DFT results

Compound & Space group & Case & Method & Remark & Result \\
\hline
amorphous GeS2 & - & reaction Ge-S + H2S → Ge-SH + H-S of one molecule with one Ge-S bond, at one 2.15 Å bond picked for a low transition state, with the attacked Ge bonded to 3 S, and the leaving S to 2 Ge at an angle of 105° to the bond & r2SCAN+rVV10 & this method missed its lab check on reaction energies; a learned potential made the glass; the attacked bond doesn't fully break & change in Gibbs free energy on reaction at 1 bar per gaseous species and 25 °C -0.40 eV; change in Gibbs free energy on reaction at 1 bar per gaseous species and 400 °C 0.22 eV; change in Gibbs free energy on reaction at 1 bar per gaseous species and 900 °C 1.00 eV \\
Si$_{0.5}$Ge$_{0.5}$(100)(2×1) with one Cl per dimer atom & - & etch step Cl(g) → Cl (on its neighbour Si), with none of the surface's bonds parted (the first reaction of Cl• near the Si-Si back bond of (*Ge)(*GeCl)(*Si)SiCl), 1.22 nm² cell & RPBE//r2SCAN+rVV10 & r2SCAN+rVV10 missed its lab check on barriers; another bond may react more easily; its electronic state is in doubt; one random arrangement of the alloy; semilocal DFT tends to lower or remove radicals' barriers; the etchant has already bound at the start; the saddle may be that of another motion; without the halogen atom's spin-orbit coupling & transition state energy with respect to the separated reactants -0.95 eV \\
single tantalum atom on the (100) face of palladium & - & - & RPBE & the same calculation in r2SCAN+rVV10 missed its lab check on metal adatoms; the adatom is metastable, as it's lower once it enters or rearranges the surface; the program warned about an electronic state; the slab's magnetism may be an artefact & energy change on adsorbing an isolated atom on the surface (negative if bound) -7.800 eV \\
hexagonal TiB$_2$ & P6/mmm & Ga at the B position ($\mathrm{Ga_{B}}$) & PBEsol on r2SCAN geometries & not checked against measurements; may not be converged with the cell's size & defect formation energy of dissolved Ga, chemical potentials fixed by bulk Ga and bulk B 4.11 eV \\
isolated manganese adatom on an unsupported 2H-WS$_2$ monolayer & - & - & r2SCAN+rVV10 & not checked against measurements & binding energy of the free neutral atom to the sheet (positive if bound) 0.69 eV \\
planar-constrained hexagonal h-AlN with 8.33% of the cations replaced by Li and 8.33% by V & - & stress-free, one quasi-random Al40Li4V4N48 cell & r2SCAN+rVV10 & - & effective number of nearest neighbors of Al 4.5; mean bond length around Al 1.934 angstrom; effective number of nearest neighbors of Li 4.7; mean bond length around Li 2.055 angstrom; effective number of nearest neighbors of V 4.4; mean bond length around V 1.875 angstrom \\
a shorted capacitor of polar (Pca21) Hf0.5Zr0.5O2 (001) between O-ended IrO2(100) electrodes & - & 8 cation planes thick, ordered alloy, rutile IrO2 strained to fit the film, abrupt single-domain model, polarization counted from cubic fluorite, with 1/2 O added and 1/2 H added for each outermost cation at its top interface, polarized away from the top interface & HSE06 band edges on the r2SCAN+rVV10 line-up & this method missed its lab check & electron barrier Φ$_e$ at the interface with negative bound polarization charge 4.25 eV; electron Schottky barrier height with polarization pointing toward the interface 2.07 eV; hole Schottky barrier height with polarization pointing away from the interface 1.53 eV; p-type SBH (polarization into the interface) 3.71 eV \\
HfZrO$_4$ & Pc & Y at the Hf position paired with W at the Hf position ($\mathrm{Y_{Hf}}$–$\mathrm{W_{Hf}}$), polar orthorhombic phase, Hf and Zr in alternate (001) planes, charge 0, spin 1/2, about C1 symmetry, nucleus: Zr with 7 O at 2.02 to 2.27 Å, 3.41 Å from the atom with the most spin & HSE & hardly checked against measurements for such a metal; the isotropic part is numerically unsure by about 3 MHz; the isotropic part lacks core polarization & isotropic component of the ⁹¹Zr hyperfine tensor -6.51 MHz \\
the reaction CH2CCHC(CH2)O* → CH2C(O)CHCCH* + H* on Al-terminated NiAl(100) & - & - & harmonic transition-state theory on rev-vdW-DF2 & this method missed its lab check on barriers & log10(k$_1$/s⁻¹), forward step, T = 200 °C 7.4; log10(k$_1$/s⁻¹), forward step, T = 300 °C 8.4; log10(k$_1$/s⁻¹), forward step, T = 400 °C 9.1; log10 k$_b$ (s⁻¹ per site, unit coverages) at 300 °C 4.5 \\
V_O near the interfaces of a HfO$_2$/SiO$_2$ bilayer on Si(001) & - & 0.9 Å into the amorphous HfO2 from interface 3, the second interface of SiO2 with HfO2, at a site bonded to 2 Hf + 1 Si & r²SCAN & one site in one model; one charge is only metastable; includes a wider rearrangement of the stack; its rebonding leaves an atom further out short of a bond; not converged with the cell's size; a lower structure may be missing; the same calculation in HSE06 missed its lab check & thermodynamic charge-state transition energy (+2/+1) from the top of the silicon valence band 1.54 eV \\
amorphous Ga-Zn mixed oxide with a molar Ga-to-Zn ratio of 1:5 & - & Zn atom (bonded to 4 O; 3.18 Å from the defect) at interstitial H (charge -1; as H on metal; nearest metals Zn at 1.6 Å, Ga at 2.6 Å, Zn at 2.7 Å, Zn at 3.0 Å and Ga at 3.0 Å) & r²SCAN & such values missed their lab check; a learned potential made the glass; usually not the lowest form at this charge; includes a lasting rearrangement of the glass & ⁶⁷Zn quadrupolar coupling constant C_Q 14.1 MHz; electric field gradient asymmetry parameter 0.05 \\
ferroelectric LiNbO3 & R3c & Ir on Nb's site & DD-RSH-CAM & - & d$_{min}$(Ir–O), q = 0 1.80 angstrom; Ir off-site displacement, q = 0 0.15 angstrom; d$_{min}$(Ir–O), q = -1 1.94 angstrom; Ir off-site displacement, q = -1 0.15 angstrom; d$_{min}$(Ir–O), q = -2 2.02 angstrom; Ir off-site displacement, q = -2 0.18 angstrom \\
initially bare, fully dehydroxylated (siloxane-bridged) α-quartz SiO$_2$(0001) after loss of 4.9 O/nm² and uptake of 2 Cl per O lost & - & reaction O(surface) + 2 HCl(g) → 2 Cl(surface) + H2O(g), 1.44 nm² cell & rev-vdW-DF2//r2SCAN+rVV10 & not checked against measurements; a rebuilt layer, which a real surface needn't reach & integral reaction energy at this coverage, averaged from zero coverage -0.33 eV; average reaction energy from 3.5 per nm² to this coverage 0.13 eV \\
monoclinic ZrO$_2$ & P2$_1$/c & interstitial H paired with Sr at the Zr position ($\mathrm{H_{i}}$–$\mathrm{Sr_{Zr}}$), in its lowest form at each charge & HSE & the pair may not be bound; not checked against measurements & (-1/-3) charge transition level above the VBM at -1.5% hydrostatic volume change 4.395 eV; (-1/-3) charge transition level above the VBM at +1.5% hydrostatic volume change 4.410 eV; thermodynamic transition level ε(-1/-3) relative to the valence band maximum under +2% biaxial strain in the (001) plane 4.383 eV; thermodynamic transition level ε(-1/-3) relative to the valence band maximum, uniaxial stress along [100] giving -1% strain 4.402 eV; thermodynamic transition level ε(-1/-3) relative to the valence band maximum, uniaxial stress along [100] giving +1% strain 4.386 eV \\
the reaction Ni(EtCp)* → Ni* + (EtCp)* on Al-terminated Ni2Al3(10-11) & - & - & rev-vdW-DF2 & this method puts whole depositions too far uphill & reaction energy with each species adsorbed separately 0.73 eV \\
AlN(10$\bar{1}$0) passivated by one NH$_2$ on each outermost Al and one H on each outermost N, after replacing 6.5 NH$_2$ per nm² by Br & - & removal of one surface atom as AlBr3(g), 0.93 nm² cell & RPBE//r2SCAN+rVV10 & not checked against measurements; an upper bound & removal energy of the most easily removed site found, with surface species providing any ligands 2.14 eV \\
Si(100)-(2×1):H with H–Si–Si–H dimers & - & O atom (in C6H14O3V; bonded to C and V; one of 2 alike) of the adsorbed product of the step Si-H* + VO(OiPr)3 → Si-VO(OiPr)2* + iPrOH, coverage 0.85 per nm² & HSE06 ΔSCF on r2SCAN+rVV10 geometries & not checked against measurements; the product may have lower forms; less sure, as electrons probably drifted into a level that the hole pulls down & core-level O 1s binding-energy shift (relative to O bonded to C and V in gaseous VO(OiPr)3) -0.71 eV \\
N on O's site near the interface of SiO2 on Si(001) & - & 0.5 Å into the amorphous SiO2 from interface 2, at a site bonded to 2 Si & r²SCAN & one site in one model; the same calculation in HSE06 missed its lab check & thermodynamic charge-state transition energy (0/-1) from the top of the silicon valence band 0.02 eV \\
amorphous Ta2O5 between TiN(001) electrodes with 5.2 more O per nm² & - & N atom (bonded to 1 C at 1.39 Å, 2 Ti at 1.99 to 2.27 Å and 1 Ta at 2.21 Å; bonded to the added C; 1.4 Å outside the electrode's outer plane) at C on O's site (in the electrode's outer plane) in a stack & r2SCAN ΔSCF & atoms' shifts narrowly missed their lab check; one small model of the interface; includes a wider rearrangement of the stack; atoms move off their sites & N 1s core-electron binding energy (CEBE) from the Fermi level, with one-line calibration to experiment 397.23 eV; N 1s binding energy shift with respect to the average peak position within the electrode without the defect -0.04 eV \\
zinc-blende InP & F-43m & N on P's site next to interstitial H, charge 0, spin 1/2, about C3v symmetry, nucleus: P with 4 In at 2.56 to 2.57 Å, 8.77 Å from the atom with the most spin, mean of 6 alike & DD-PBE0 on HSE06 geometries & - & ∫(ρ↑ − ρ↓) dV over the atom's Voronoi cell 0.002 electrons \\
reaction SiCl$_4$* → SiCl$_3$* + Cl* on Ru/Si-terminated CsCl-type RuSi(110) precovered with 14.4 Si per nm² & - & 0.97 nm² cell & RPBE//rev-vdW-DF2 & DFT didn't follow the whole path & transition-state energy referenced to the vapor-phase reactant 1.36 eV \\
amorphous In-Ga-Zn-O (In:Ga:Zn = 10:1:1) & - & In atom (bonded to 6 O at 2.14 to 2.31 Å) (the higher in coupling of 2 such), defect-free, quenched sample 7 & r2SCAN with semicore states & such values missed their lab check, which had only other elements; a learned potential made the glass & quadrupole coupling constant C_Q of ¹¹⁵In 271 MHz \\
the reaction MoO2Cl2* → MoOCl2* + O* on Mo(321) precovered with 5.4 Al per nm² & - & 1.11 nm² cell & r2SCAN+rVV10//rev-vdW-DF2 & the same calculation in rev-vdW-DF2 missed its lab check on clean surfaces' barriers & transition-state energy referenced to the vapor-phase reactant -5.15 eV; transition-state destabilisation relative to the clean surface, both energies referenced to the gas (positive = less stable) 1.42 eV \\
HCl/a-Al$_2$O$_3$ (coverage 5.4 nm⁻², clean starting surface) & - & removal of one surface atom as H2O(g), 1.11 nm² cell & HSE06//r2SCAN+rVV10 & not checked against measurements; a rebuilt layer, which a real surface needn't reach; an upper bound; one patch of a glass that a learned potential made & removal energy of the most easily removed site found, with surface species providing any ligands 1.25 eV \\
SiH4 adsorbed on Ni/Si-terminated NiSi(111) precovered with 1.9 (EtCp) per nm² & - & 1.54 nm² cell & RPBE//rev-vdW-DF2 & the same calculation in rev-vdW-DF2 missed its lab check on clean surfaces; an adsorbed state may be short-lived; the clean surface's cell may differ in width & coverage-induced change in adsorption energy from the clean surface (positive if weaker) -0.01 eV \\
hexagonal GaN & - & native N interstitial paired with Fe at the Ga position ($\mathrm{N_{i}}$–$\mathrm{Fe_{Ga}}$), net spin 4 μB at charge 0 and 3 μB at charge -1 & HISS & - & configuration coordinate displacement ΔQ for the 0/-1 transition 1.51 amu^½ Å; maximum ionic displacement between the 0 and -1 charge states 0.11 angstrom \\
pristine Ir(111) slab & - & band of the bend of CH bonded to two C and Ir (mixed with the C-C stretch of CH bonded to two C and Ir; skeletal bend at CH bonded to two C and Ir; the 5th highest in wavenumber of 6 such; one mode per cell) at the reacting site after the step Pt(MeCp)Me3 → Pt(MeCp)Me2* + Me*, 1.0 nm² cell & GGA-PBEsol & such values missed their lab check in r2SCAN+rVV10; other bonds also changed, which the equation doesn't show; the product may have lower forms & wave number (harmonic) 681 1/cm \\
OH-terminated amorphous HfO$_2$ (6.7 OH nm⁻²) & - & band of the antisymmetric Hf-O stretch of OH bonded to two Hf (the lower in wavenumber of 2 such; one mode per cell) at the reacting site before the step O-HfCl3* + H2O → O-HfCl2(OH)* + HCl (earlier: HfCl4 binds at O-H and loses Cl as HCl), 1.2 nm² cell & GGA-PBEsol & one small patch, and a learned potential made the glass & average length of the stretching bonds 2.115 angstrom \\
(0001) face of β-Si$_3$N$_4$ bearing 6.0 NH$_2$ and 6.0 NH per 100 Å² & - & reaction N-H* + SiH3Cl → N-SiH3* + HCl (first ligand exchange), 1.50 nm² cell & r2SCAN+rVV10 & - & product bond length r(Si–N) for the newly formed bond 1.71 angstrom \\
oxidative addition reaction Pt(CH$_3$)$_2$(CO)$_2$ + SiH$_2$Cl$_2$ → PtH(SiHCl$_2$)(CH$_3$)$_2$(CO)$_2$ in the gas phase & - & - & ωB97X-D3(BJ) & - & Si–H distance in the product (broken bond) 2.77 angstrom; Mayer bond order (MBO) of the cleaved Si–H bond in the product 0.06; product Pt-Si bond length (bond formed by the reaction) 2.31 angstrom; Mayer bond order of the new Pt-Si bond in the product 0.84; product Pt-H bond length (bond formed by the reaction) 1.62 angstrom; Mayer bond order of the new Pt-H bond in the product 0.75 \\
reaction 8/3 CoAl(s) + Co(tmeda)Cl2(g) → 2/3 AlCl3(s) + 2 AlN(s) + 11/3 Co(s) + 2 C(s) + 4 CH4(g) & - & tmeda: tetramethylethylenediamine & optB88-vdW//rev-vdW-DF2 & this method missed its lab check, putting depositions too far uphill & reaction energy (electronic) -7.86 eV; reaction Gibbs energy at 200 °C with all gaseous species at partial pressures of 1 bar -9.95 eV; reaction Gibbs energy at 300 °C with all gaseous species at partial pressures of 1 bar -10.30 eV; reaction Gibbs energy at 400 °C with all gaseous species at partial pressures of 1 bar -10.64 eV \\
defect complex of C_O and H near the interface of amorphous Al$_2$O$_3$ on amorphous In$_3$GaZn$_2$O$_8$ & - & 2.3 Å into the amorphous In3GaZn2O8 from interface 1 & HSE & one site in one model; includes a wider rearrangement of the stack; an unsure charge correction; the passivant doesn't stay bonded at the defect; its depth differs with its charge; not checked against measurements & passivation reaction energy referenced to H$_2$ molecules, with the Fermi level at mid-gap of amorphous In$_3$GaZn$_2$O$_8$ (negative = exothermic) -1.72 eV \\